Calculated properties

CH3C(CH)C(CH)CH3* on Ru(10-11) was studied in RPBE//rev-vdW-DF2 (remark: the same calculation in rev-vdW-DF2 missed its lab check), where its ΔEf [CH4(g)/H2(g) reference] equals 5.77 eV.
HfNF adsorbed on Hf/N-terminated HfN(100) was studied in optB88-vdW//rev-vdW-DF2 (remark: the same calculation in rev-vdW-DF2 missed its lab check), where its formation energy (reference phases: Hf(s), HF(g), NH3(g), H2(g)) equals -2.82 eV.
self-trapped holes (a peroxide at charge +2) in amorphous InGaZnO4 (cooled at 270 K/ps) (on atoms within a few Å of an O site at the top of the valence band, originally bonded to Zn at 1.94 Å, Zn at 1.99 Å, Zn at 2.00 Å, In at 2.22 Å, Fermi level at the conduction band minimum, against the perfect film) was studied in DD-PBE0 (remark: a learned potential made the glass; not checked against measurements, and a related check on crystals missed; one site in one model), where its E^f (q = +2) equals 4.34 eV.
amorphous indium gallium zinc oxide (In:Ga:Zn = 4:1:1 in atomic ratio) with interstitial oxygen (site that forms a peroxide in charge state 0, with one O bonded to Zn at 2.01 Å and In at 2.21 and 2.65 Å and the other to In at 2.20 and 2.26 Å, EF at the CBM, referenced to ½O2) was studied in HSE06 (relaxed in HSE06) (remark: a learned potential made the glass; not checked against measurements, and a related check on crystals missed; one site in one model; includes a lasting rearrangement of the glass), where its E^f (q = 0) equals 0.20 eV and its E^f (q = -1) equals 0.35 eV.
the C interstitial at SiO2/4H-SiC interfaces on the two polar faces (0.5 Å into the 4H-SiC from interface 1, the Si face, (0001), of 4H-SiC against SiO2, bonded to 2 C + 1 Si at charge +2, bonded to 1 C + 3 Si at charge -2, Fermi level at the VBM of 4H-SiC, against graphite) was studied in HSE06 (remark: one site in one model; a lower state of another sort isn't counted; not checked against measurements), where its defect formation energy E_f for q = -1 equals 7.56 eV.
Mo(PhEt) adsorbed on Mo(110) precovered with 8.0 O per nm² (1.12 nm² cell, PhEt: ethylbenzene) was studied in RPBE//rev-vdW-DF2 (remark: the same calculation in rev-vdW-DF2 missed its lab check on clean surfaces), where its formation energy relative to Mo(s), CH4(g) and H2(g) equals 9.27 eV.
Within optB88-vdW//rev-vdW-DF2, CH3C(O)CHC(CH2)O on the Ni/Si-terminated NiSi(010) surface (b < a < c setting) (remark: the same calculation in rev-vdW-DF2 missed its lab check) is found to have a formation energy referenced to gas-phase CH4, H2O and H2 of 2.86 eV.
RhCp(CO) adsorbed on Rh(211) was studied in optB88-vdW//rev-vdW-DF2 (remark: the same calculation in rev-vdW-DF2 missed its lab check; some starts fell apart, so it may be short-lived), where its formation energy (reference phases: Rh(s), CH4(g), H2O(g), H2(g)) equals 4.49 eV.
adsorbed SiN(CH3)2 on Si-terminated tetragonal WSi2(112) was studied in optB88-vdW//rev-vdW-DF2 (remark: the same calculation in rev-vdW-DF2 missed its lab check), where its energy of formation from CH4(g), NH3(g), SiH4(g) and H2(g) equals 0.89 eV.
Within r2SCAN, substitutional F at the O site in amorphous Ga2O3 (relative to half a molecule each of F2 and O2, electron chemical potential at the CBM, O site originally bonded to Ga at 1.86, 1.86 and 1.91 Å) (remark: a learned potential made the glass; not checked against measurements; one site in one model) is found to have an E^f (q = +1) of 0.54 eV.
Within HSE06 (relaxed in HSE06), amorphous indium gallium zinc oxide (In:Ga:Zn = 2:2:1 in atomic ratio) with interstitial chlorine (at a site where it rests at charge -1 as a chloride ion, with Cl bonded to In at 2.42 Å, In at 2.58 Å, Zn at 2.62 Å, In at 2.64 Å, Fermi level at the conduction band minimum, against ½Cl2) (remark: a learned potential made the glass; not checked against measurements; one site in one model) is found to have an E^f (q = -1) of 0.32 eV.
CCHCHC(C)C* on Ir(211) was studied in r2SCAN+rVV10//rev-vdW-DF2 (remark: the same calculation in rev-vdW-DF2 missed its lab check), where its ΔEf [CH4(g)/H2(g) reference] equals 7.08 eV.